r²SCAN gives Y3RhPd2In3 [P-62m] a DOS at EF of 0.81 per eV per atom. r²SCAN gives Ca3Ni8Pd [R-3m] a DOS at EF of 0.61 per eV per atom. r²SCAN predicts that Sc5N4 [R-3m] has a DOS at EF of 0.28 per eV per atom. r²SCAN+rVV10 predicts that Cu2Sb2S5 [C2/m] has a DOS at EF of 0.55 per eV per atom.